First-principles data

crystal & symmetry & case & theory & result \\
\hline
RbMgRhCl6 & P312, trigonal & - & HSE06 & calculated smallest valence-to-conduction band gap at the same k-point 3.663 eV \\
(110)-oriented Mg2ZnO3 surface & Cmc21, orthorhombic & 9.8-Å-thick slab & HSEsol & calculated bandgap energy 4.1 eV \\
V-phase Sc2AlSi2 & - & - & HSEsol & average DOS within approximately ±0.4 eV of the Fermi level 0.285 states/eV per atom \\
(100)-oriented In6P5As surface & C2, monoclinic & 12.5-Å-thick slab & r2SCAN+D3(BJ)-ATM & specific surface energy 0.8 J/m^2 \\